Simulation summary

According to DFT-PBEsol, ScIn3Al2N6 (P3m1) has an electron effective mass of 0.17 m_e.

According to AM05, Pb3Zr2TiO9 (Amm2) has an electron effective mass of 1.78 m_e.

According to PBE+D3(BJ), 2H-tungsten(IV) selenide ([1-100]–[0001] shear strain: +1.5%) (remark: doubtful) has an electron effective mass of 0.45 m_e.

According to DFT-r2SCAN, KLaHf2O6 (Amm2) (remark: doubtful) has an electron effective mass of 0.72 m_e.

According to DFT-r2SCAN, Sn4Se5S3 (Cm) (biaxial ε_∥ = -2%, (010) plane) has an electron effective mass of 0.35 m_e.

At the optB86b-vdW level, Ge2Sc2Te5 (P-3m1) ([1-100] axis strained uniaxially by +3%) (remark: doubtful) shows an electron effective mass of 0.39 m_e.

At the DFT-PBE level, Ca3ZnF8 (Cmmm) (-3.6% equibiaxial strain in (100), other strain components zero) shows an electron effective mass of 0.60 m_e.

According to PW91, Hf3ZrO8 (I-42m) has an electron effective mass of 0.84 m_e.

According to revTPSS, monoclinic tungstic oxide (P21/c) (under uniaxial strain of +1.6% in the [001] direction, other dimensions fixed) (remark: doubtful: a control may not isolate what it is meant to, or may not be quite as described) has an electron effective mass of 0.33 m_e. In the lab, unstrained WO3 (P21/c) shows an electron mass of 0.9 m_e (298 K, approximate value).

At the DFT-PBEsol level, β-disodium disulfide shows an electron effective mass of 0.49 m_e.

According to revPBE, lithium tellurate (Li2TeO4) (Cmcm) has an electron effective mass of 0.58 m_e.

At the PBE+D3(BJ) level, t-elemental selenium (biaxial ε_∥ = +0.8%, (0001) plane) shows an electron effective mass of 0.11 m_e.